GaAs, Ir replacing Ga, charge +1, spin 1/2, about C3v symmetry, nucleus: As with 4 Ga at 2.45 to 2.46 Å, 6.14 Å from the atom with the most spin, mean of 3 alike by HSE06 (remark: sensitive to the k-mesh; the isotropic part lacks core polarization; in a test radical the isotropic part was over 25% off the all-electron value) => isotropic ⁷⁵As hyperfine coupling a 42.6 MHz, axial ⁷⁵As hyperfine coupling b (A∥ = a + 2b) 5.39 MHz